First-principles data

compound, symmetry, system, method, Hf Bader charge q (ground state) [e], shift in the QTAIM atomic charge of Hf from its value in the defect-free crystal [e]
monoclinic HfO2, P21/c, "Ba on Hf's site next to a vacancy of O, charge 0, on the O site with 3 Hf at 2.04 to 2.14 Å, atom: Hf with 6 O at 2.01 to 2.15 Å, 2.3 Å from the defect", r2SCAN meta-GGA, 2.58, -0.07